Computed values

We ran PBEsol + non-self-consistent spin-orbit coupling on rescaled r2SCAN geometries on a suspended (100)-oriented film, 1.22 nm in thickness, of PtAl (P2_13, No. 198) (10 atomic layers, Al/Pt termination on both surfaces, each cut 0.92 Å above the next Al/Pt layer, ordered H adlayer on the top surface at 4.2 atoms/nm², T = 300 K, transport along the higher-conductance in-plane <100> direction) (remark: not checked against measurements) and found that its width-normalized ballistic conductance at ΔE_F = -0.2 eV is 4.92 G₀/nm, its width-normalized ballistic conductance at ΔE_F = -0.1 eV is 4.57 G₀/nm, its width-normalized ballistic conductance at ΔE_F = +0.1 eV is 4.62 G₀/nm and its width-normalized ballistic conductance at ΔE_F = +0.2 eV is 4.37 G₀/nm.
When a suspended (10-10)-oriented film, 1.8 nm in thickness, of Ni2Al3 (P-3m1, No. 164) (conduction along [1-210] at 300 K, 16 layers of atoms, each face ending in aluminum) is calculated with RPBE on rescaled r2SCAN geometries (remark: not checked against measurements), the width-normalized ballistic conductance at ΔE_F = -0.2 eV is 12.1 G₀/nm, the width-normalized ballistic conductance at ΔE_F = -0.1 eV is 11.2 G₀/nm, the width-normalized ballistic conductance at ΔE_F = +0.1 eV is 12.3 G₀/nm and the width-normalized ballistic conductance at ΔE_F = +0.2 eV is 12.6 G₀/nm.
When a free-standing 1.35 nm thick (100) film of HfN (Fm-3m) (6 atomic layers, 300 K, current along [001]) is calculated with PBEsol + non-self-consistent spin-orbit coupling on rescaled r2SCAN geometries (remark: not checked against measurements), the width-normalized ballistic conductance at ΔE_F = -0.2 eV is 14.8 G₀/nm, the width-normalized ballistic conductance at ΔE_F = -0.1 eV is 14.5 G₀/nm, the width-normalized ballistic conductance at ΔE_F = +0.1 eV is 14.5 G₀/nm and the width-normalized ballistic conductance at ΔE_F = +0.2 eV is 14.8 G₀/nm.
We ran r²SCAN on a suspended (100)-oriented film, 1.1 nm in thickness, of CuAl2 (I4/mcm, No. 140) (atomic layers: 11, termination: Al on both faces, as-cut spacing to next Al layer: 1.09 Å, adsorbate: ordered Cl on top face, coverage: 3.5 atoms/nm², temperature: 300 K, transport direction: [001]) (remark: not checked against measurements; partly reconstructed from the ideal cut) and found that its width-normalized ballistic conductance is 11.9 G₀/nm, its Sharvin conductance per unit cross section G_Sh/A is 0.840 ×10¹⁵ S/m², its ratio of ballistic conductance per cross-sectional area to that of the bulk is 0.754, its conductivity ratio σ/σ_bulk assuming equal, constant relaxation times is 0.581 and its ballistic conductance normalized to the clean-film value in the same crystallographic direction is 0.896.
When a suspended (10-11)-oriented film, 0.78 nm in thickness, of TaSi2 (P6_222, No. 180) ([11-2-3] transport at 300 K, 20-atomic-layer slab with two Si-terminated surfaces, each cleaved 0.67 Å above the underlying Si layer) is calculated with r²SCAN (remark: not checked against measurements), the width-normalized ballistic conductance is 1.90 G₀/nm, the Sharvin conductance per unit cross section G_Sh/A is 0.190 ×10¹⁵ S/m², the ratio of ballistic conductance per cross-sectional area to that of the bulk is 0.506 and the conductivity ratio σ/σ_bulk assuming equal, constant relaxation times is 0.169.
We ran RPBE on rescaled r2SCAN geometries on a suspended (10-10)-oriented film, 1.91 nm in thickness, of Re (P6_3/mmc, No. 194) (conduction along [0001] at 300 K, 16 layers of atoms, each face ending in Re and cut 0.80 Å above the layer beneath) (remark: not checked against measurements) and found that its width-normalized ballistic conductance is 25.8 G₀/nm, its Sharvin conductance per unit cross section G_Sh/A is 1.04 ×10¹⁵ S/m², its ratio of ballistic conductance per cross-sectional area to that of the bulk is 0.694 and its conductivity ratio σ/σ_bulk assuming equal, constant relaxation times is 0.483.
When a free-standing 1.05 nm thick (11-20) film of Pd2Al3 (P-3m1) (5 atomic layers, 300 K, current along [0001]) is calculated with PBEsol + non-self-consistent spin-orbit coupling on rescaled r2SCAN geometries (remark: not checked against measurements), the width-normalized ballistic conductance is 6.12 G₀/nm, the Sharvin conductance per unit cross section G_Sh/A is 0.451 ×10¹⁵ S/m², the ratio of ballistic conductance per cross-sectional area to that of the bulk is 1.00 and the conductivity ratio σ/σ_bulk assuming equal, constant relaxation times is 0.771.
We ran PBEsol on rescaled r2SCAN geometries on a suspended (110)-oriented film, 0.85 nm in thickness, of OsAl (Pm-3m, No. 221) (conduction along [001] at 300 K, 4 atomic planes thick) (remark: not checked against measurements) and found that its width-normalized ballistic conductance at ΔE_F = -0.2 eV is 12.3 G₀/nm, its width-normalized ballistic conductance at ΔE_F = -0.1 eV is 11.8 G₀/nm, its width-normalized ballistic conductance at ΔE_F = +0.1 eV is 13.3 G₀/nm and its width-normalized ballistic conductance at ΔE_F = +0.2 eV is 13.0 G₀/nm.
We ran PBEsol on rescaled r2SCAN geometries on a suspended (110)-oriented film, 1.6 nm in thickness, of Ta2Si (I4/mcm, No. 140) (atomic layers: 15, termination: Ta on Si (both faces), unrelaxed first interlayer spacing: 0.75 Å, temperature: 300 K, current direction: [001]) (remark: not checked against measurements) and found that its width-normalized ballistic conductance is 13.0 G₀/nm, its Sharvin conductance per unit cross section G_Sh/A is 0.633 ×10¹⁵ S/m², its ratio of ballistic conductance per cross-sectional area to that of the bulk is 1.26 and its conductivity ratio σ/σ_bulk assuming equal, constant relaxation times is 1.08.
When a suspended (110)-oriented film, 0.42 nm in thickness, of PtAl2 (Fm-3m, No. 225) (conduction along [1-10] at 300 K, 2 atomic planes thick) is calculated with r²SCAN (remark: not checked against measurements), the width-normalized ballistic conductance is 5.90 G₀/nm, the Sharvin conductance per unit cross section G_Sh/A is 1.10 ×10¹⁵ S/m², the ratio of ballistic conductance per cross-sectional area to that of the bulk is 1.23 and the conductivity ratio σ/σ_bulk assuming equal, constant relaxation times is 0.837.
We ran RPBE on rescaled r2SCAN geometries on a suspended (100)-oriented film, 0.64 nm in thickness, of W2N (I4_1/amd, No. 141) (conduction along [001] at 300 K, 3 atomic planes thick) (remark: not checked against measurements) and found that its width-normalized ballistic conductance at ΔE_F = -0.2 eV is 3.87 G₀/nm, its width-normalized ballistic conductance at ΔE_F = -0.1 eV is 4.46 G₀/nm, its width-normalized ballistic conductance at ΔE_F = +0.1 eV is 3.84 G₀/nm and its width-normalized ballistic conductance at ΔE_F = +0.2 eV is 4.87 G₀/nm.
When a free-standing 2.32 nm thick (0001) film of VSi2 (P6222) (11 atomic layers, 300 K, current along [10-10]) is calculated with RPBE on rescaled r2SCAN geometries (remark: not checked against measurements), the width-normalized ballistic conductance is 9.90 G₀/nm, the Sharvin conductance per unit cross section G_Sh/A is 0.327 ×10¹⁵ S/m², the ratio of ballistic conductance per cross-sectional area to that of the bulk is 0.797, the conductivity ratio σ/σ_bulk assuming equal, constant relaxation times is 0.741 and the ratio of majority-spin to total ballistic conductance is 48 %.